- α-alumina (R-3c), Fe atom occupying an Al lattice site, defect conc. 1E20/cm3, q = +2, 3 unpaired e⁻, excl. free-carrier scattering: r²SCAN + T-matrix and Boltzmann transport (remark: this method missed its lab check on dopants that give free carriers; the defect's scattering is probably a little low; leaves out scattering by the defect's spin or reorientation) mode-averaged phonon-defect scattering rate at 2 THz with only the interatomic force constants (IFCs) perturbed 0.29 ns⁻¹, mode-averaged phonon-defect scattering rate at 3 THz with only the interatomic force constants (IFCs) perturbed 1.5 ns⁻¹, mode-averaged phonon-defect scattering rate at 4 THz with only the interatomic force constants (IFCs) perturbed 5.2 ns⁻¹, mode-averaged phonon-defect scattering rate at 6 THz with only the interatomic force constants (IFCs) perturbed 45 ns⁻¹, mode-averaged phonon-defect scattering rate at 8 THz with only the interatomic force constants (IFCs) perturbed 88 ns⁻¹, mode-averaged phonon-defect scattering rate at 12 THz with only the interatomic force constants (IFCs) perturbed 120 ns⁻¹
- aluminum antimonide (AlSb), Sn atom occupying a Sb lattice site, 1×10²⁰ cm⁻³ of defects in the -1 charge state, neglecting phonon-carrier scattering: r²SCAN + T-matrix and Boltzmann transport (remark: this method missed its lab check on dopants that give free carriers; the defect's scattering is probably a little low; the change in the bonds probably reaches beyond the atoms calculated) mode-averaged phonon-defect scattering rate at 0.5 THz with only the interatomic force constants (IFCs) perturbed 0.0045 ns⁻¹, mode-averaged phonon-defect scattering rate at 1 THz with only the interatomic force constants (IFCs) perturbed 0.083 ns⁻¹, mode-averaged phonon-defect scattering rate at 1.5 THz with only the interatomic force constants (IFCs) perturbed 1.5 ns⁻¹, mode-averaged phonon-defect scattering rate at 2 THz with only the interatomic force constants (IFCs) perturbed 13 ns⁻¹, mode-averaged phonon-defect scattering rate at 3 THz with only the interatomic force constants (IFCs) perturbed 12 ns⁻¹
- gallium arsenide (GaAs), Ge atom occupying an As lattice site, 1×10²⁰ cm⁻³ of defects in the -1 charge state, neglecting phonon-carrier scattering: r²SCAN + T-matrix and Boltzmann transport (remark: this method missed its lab check on dopants that give free carriers; the defect's scattering is probably a little low; the change in the bonds probably reaches beyond the atoms calculated) mode-averaged phonon-defect scattering rate at 0.5 THz with only the interatomic force constants (IFCs) perturbed 0.0014 ns⁻¹, mode-averaged phonon-defect scattering rate at 1 THz with only the interatomic force constants (IFCs) perturbed 0.029 ns⁻¹, mode-averaged phonon-defect scattering rate at 1.5 THz with only the interatomic force constants (IFCs) perturbed 0.33 ns⁻¹, mode-averaged phonon-defect scattering rate at 2 THz with only the interatomic force constants (IFCs) perturbed 5.4 ns⁻¹, mode-averaged phonon-defect scattering rate at 3 THz with only the interatomic force constants (IFCs) perturbed 6.5 ns⁻¹, mode-averaged phonon-defect scattering rate at 4 THz with only the interatomic force constants (IFCs) perturbed 0.27 ns⁻¹
- β-silicon nitride, B atom occupying a N lattice site, N 2c site on the threefold axis, neutral charge state, B relaxed off-site, defect concentration 1 × 10²⁰ cm⁻³: PBEsol (partly with r²SCAN force constants) + T-matrix and Boltzmann transport (remark: the same calculation in r2SCAN missed its lab check; this method makes the pure crystal's conductivity far too high) mode-averaged phonon-defect scattering rate at 2 THz with only the interatomic force constants (IFCs) perturbed 0.60 ns⁻¹, mode-averaged phonon-defect scattering rate at 3 THz with only the interatomic force constants (IFCs) perturbed 5.7 ns⁻¹, mode-averaged phonon-defect scattering rate at 4 THz with only the interatomic force constants (IFCs) perturbed 6.6 ns⁻¹, mode-averaged phonon-defect scattering rate at 6 THz with only the interatomic force constants (IFCs) perturbed 76 ns⁻¹, mode-averaged phonon-defect scattering rate at 8 THz with only the interatomic force constants (IFCs) perturbed 100 ns⁻¹, mode-averaged phonon-defect scattering rate at 12 THz with only the interatomic force constants (IFCs) perturbed 100 ns⁻¹
- m-hafnium oxide, P atom occupying a Hf lattice site, 1E20 defects/cm3 of charge +1, P relaxes away from the ideal site, phonon scattering by carriers not included: PBEsol (partly with r²SCAN force constants) + T-matrix and Boltzmann transport (remark: the same calculation in r2SCAN missed its lab check on dopants that give free carriers; the defect's scattering is probably a little low; the host's anharmonic force constants fit less well than usual) mode-averaged phonon-defect scattering rate at 1.5 THz with only the interatomic force constants (IFCs) perturbed 26 ns⁻¹, mode-averaged phonon-defect scattering rate at 2 THz with only the interatomic force constants (IFCs) perturbed 100 ns⁻¹, mode-averaged phonon-defect scattering rate at 3 THz with only the interatomic force constants (IFCs) perturbed 120 ns⁻¹, mode-averaged phonon-defect scattering rate at 4 THz with only the interatomic force constants (IFCs) perturbed 120 ns⁻¹, mode-averaged phonon-defect scattering rate at 6 THz with only the interatomic force constants (IFCs) perturbed 130 ns⁻¹, mode-averaged phonon-defect scattering rate at 8 THz with only the interatomic force constants (IFCs) perturbed 170 ns⁻¹
- boron nitride (BN) (F-43m), Zn atom occupying a B lattice site, defect conc. 1E20/cm3, q = +1, 2 unpaired e⁻, excl. free-carrier scattering: PBEsol (partly with r²SCAN force constants) + T-matrix and Boltzmann transport (remark: the same calculation in r2SCAN missed its lab check on dopants that give free carriers; the defect's scattering is probably a little low; leaves out scattering by the defect's spin or reorientation; rough, as its spin state depends on the k-points) mode-averaged phonon-defect scattering rate at 3 THz with only the interatomic force constants (IFCs) perturbed 0.43 ns⁻¹, mode-averaged phonon-defect scattering rate at 4 THz with only the interatomic force constants (IFCs) perturbed 1.5 ns⁻¹, mode-averaged phonon-defect scattering rate at 6 THz with only the interatomic force constants (IFCs) perturbed 9.4 ns⁻¹, mode-averaged phonon-defect scattering rate at 8 THz with only the interatomic force constants (IFCs) perturbed 39 ns⁻¹, mode-averaged phonon-defect scattering rate at 12 THz with only the interatomic force constants (IFCs) perturbed 210 ns⁻¹, mode-averaged phonon-defect scattering rate at 16 THz with only the interatomic force constants (IFCs) perturbed 130 ns⁻¹
- indium phosphide (InP), La atom occupying an In lattice site, defect conc. 1E20/cm³, charge 0: r²SCAN + T-matrix and Boltzmann transport (remark: this method missed its lab check) mode-averaged phonon-defect scattering rate at 0.5 THz with only the interatomic force constants (IFCs) perturbed 0.34 ns⁻¹, mode-averaged phonon-defect scattering rate at 1 THz with only the interatomic force constants (IFCs) perturbed 19 ns⁻¹, mode-averaged phonon-defect scattering rate at 1.5 THz with only the interatomic force constants (IFCs) perturbed 110 ns⁻¹, mode-averaged phonon-defect scattering rate at 2 THz with only the interatomic force constants (IFCs) perturbed 56 ns⁻¹, mode-averaged phonon-defect scattering rate at 3 THz with only the interatomic force constants (IFCs) perturbed 25 ns⁻¹
- 3C-SiC (F-43m), Rh on Si's site, charge +1, no free-carrier scattering, 1e20 defects/cm³: r²SCAN + T-matrix and Boltzmann transport (remark: this method missed its lab check on dopants that give free carriers; the defect's scattering is probably a little low) mode-averaged phonon-defect scattering rate at 2 THz with only the interatomic force constants (IFCs) perturbed 0.041 ns⁻¹, mode-averaged phonon-defect scattering rate at 3 THz with only the interatomic force constants (IFCs) perturbed 0.23 ns⁻¹, mode-averaged phonon-defect scattering rate at 4 THz with only the interatomic force constants (IFCs) perturbed 0.85 ns⁻¹, mode-averaged phonon-defect scattering rate at 6 THz with only the interatomic force constants (IFCs) perturbed 8.6 ns⁻¹, mode-averaged phonon-defect scattering rate at 8 THz with only the interatomic force constants (IFCs) perturbed 110 ns⁻¹, mode-averaged phonon-defect scattering rate at 12 THz with only the interatomic force constants (IFCs) perturbed 50 ns⁻¹
- diamond (carbon), Mg on a lattice site, defect conc. 1E20/cm3, q = +1, 3 unpaired e⁻, excl. free-carrier scattering: PBEsol (partly with r²SCAN force constants) + T-matrix and Boltzmann transport (remark: the same calculation in r2SCAN missed its lab check on dopants that give free carriers; leaves out scattering by the defect's spin or reorientation; from a small supercell, whose images affect the defect strongly) mode-averaged phonon-defect scattering rate at 4 THz with only the interatomic force constants (IFCs) perturbed 1.1 ns⁻¹, mode-averaged phonon-defect scattering rate at 6 THz with only the interatomic force constants (IFCs) perturbed 13 ns⁻¹, mode-averaged phonon-defect scattering rate at 8 THz with only the interatomic force constants (IFCs) perturbed 390 ns⁻¹, mode-averaged phonon-defect scattering rate at 12 THz with only the interatomic force constants (IFCs) perturbed 72 ns⁻¹, mode-averaged phonon-defect scattering rate at 16 THz with only the interatomic force constants (IFCs) perturbed 130 ns⁻¹, mode-averaged phonon-defect scattering rate at 24 THz with only the interatomic force constants (IFCs) perturbed 100 ns⁻¹
- zincblende Ge₀.₅Si₀.₅, C atom occupying a Si lattice site, ordered host, 1×10²⁰ defects per cm³ in charge state 0: PBEsol (partly with r²SCAN force constants) + T-matrix and Boltzmann transport (remark: the same calculation in r2SCAN missed its lab check; the real, disordered material conducts heat much less well) mode-averaged phonon-defect scattering rate at 0.5 THz with only the interatomic force constants (IFCs) perturbed 0.0016 ns⁻¹, mode-averaged phonon-defect scattering rate at 1 THz with only the interatomic force constants (IFCs) perturbed 0.038 ns⁻¹, mode-averaged phonon-defect scattering rate at 1.5 THz with only the interatomic force constants (IFCs) perturbed 0.32 ns⁻¹, mode-averaged phonon-defect scattering rate at 2 THz with only the interatomic force constants (IFCs) perturbed 2.6 ns⁻¹, mode-averaged phonon-defect scattering rate at 3 THz with only the interatomic force constants (IFCs) perturbed 59 ns⁻¹, mode-averaged phonon-defect scattering rate at 4 THz with only the interatomic force constants (IFCs) perturbed 69 ns⁻¹
- indium gallium zinc oxide (ZnInGaO₄) (R3m), Mg atom occupying a Ga lattice site, ordered host, 1×10²⁰ defects per cm³ in charge state -1, excluding free-carrier scattering: HSE06 (partly with r²SCAN force constants) + T-matrix and Boltzmann transport (remark: the same calculation in r2SCAN missed its lab check on dopants that give free carriers; the defect's scattering is probably a little low; the real, disordered material conducts heat much less well) mode-averaged phonon-defect scattering rate at 0.5 THz with only the interatomic force constants (IFCs) perturbed 0.0033 ns⁻¹, mode-averaged phonon-defect scattering rate at 1 THz with only the interatomic force constants (IFCs) perturbed 0.045 ns⁻¹, mode-averaged phonon-defect scattering rate at 1.5 THz with only the interatomic force constants (IFCs) perturbed 0.20 ns⁻¹, mode-averaged phonon-defect scattering rate at 2 THz with only the interatomic force constants (IFCs) perturbed 0.71 ns⁻¹, mode-averaged phonon-defect scattering rate at 3 THz with only the interatomic force constants (IFCs) perturbed 22 ns⁻¹, mode-averaged phonon-defect scattering rate at 4 THz with only the interatomic force constants (IFCs) perturbed 9.6 ns⁻¹
- diamond cubic Si (Fd-3m), Pb on Si's site, neutral, 1e20 defects/cm³: HSE06 (partly with r²SCAN force constants) + T-matrix and Boltzmann transport (remark: the same calculation in r2SCAN missed its lab check) mode-averaged phonon-defect scattering rate at 1 THz with only the interatomic force constants (IFCs) perturbed 0.011 ns⁻¹, mode-averaged phonon-defect scattering rate at 1.5 THz with only the interatomic force constants (IFCs) perturbed 0.058 ns⁻¹, mode-averaged phonon-defect scattering rate at 2 THz with only the interatomic force constants (IFCs) perturbed 0.22 ns⁻¹, mode-averaged phonon-defect scattering rate at 3 THz with only the interatomic force constants (IFCs) perturbed 3.6 ns⁻¹, mode-averaged phonon-defect scattering rate at 4 THz with only the interatomic force constants (IFCs) perturbed 61 ns⁻¹, mode-averaged phonon-defect scattering rate at 6 THz with only the interatomic force constants (IFCs) perturbed 36 ns⁻¹